Co(Me-amd)2 adsorbed on Si-terminated CoSi2(111) precovered with 6.1 Co per nm², 1.49 nm² cell, Me-amd: N,N'-dimethylacetamidinate / rev-vdW-DF2 / nearest-neighbor distance from adsorbate Co to surface Co 2.44 Å / shortest Co-Si distance (adsorbate Co, surface Si) 2.48 Å / shortest N-Co distance (adsorbate N, surface Co) 1.94 Å / shortest C-Co distance (adsorbate C, surface Co) 2.04 Å / longest intra-adsorbate Co-N bond length 2.02 Å / longest intra-adsorbate C-N bond length 1.48 Å
CoCl on the Al/Co-terminated (110) surface of CoAl at an initial Cl coverage of 6.6 atoms nm⁻², 0.91 nm² cell / rev-vdW-DF2 / nearest-neighbor distance from adsorbate Co to surface Co 2.25 Å / shortest Co-Al distance (adsorbate Co, surface Al) 2.55 Å / intra-adsorbate Co–Cl bond length 2.09 Å